DFT results

We ran the study of doping limits (r²SCAN, against HSE06's band edges) on GeSi₃ (I4̄2d) and found that its p-type doping limit above the valence-band top is -1.47 eV and its n-type doping limit below the conduction-band bottom is -1.03 eV.
We ran r²SCAN+U on potassium cuprate(III) (Pnma) and found that its shear modulus is 16 GPa and its Young's modulus is 42 GPa.
When Y₂V₂Si₃O₁₂ (I4₁/acd) is calculated with r²SCAN+U+rVV10, the theoretical least direct gap is 1.79 eV.
We ran hybrid DFT (HSE06) on Hg₄BeSe₅ (I4̄) and found that its theoretical least direct gap is 0.62 eV.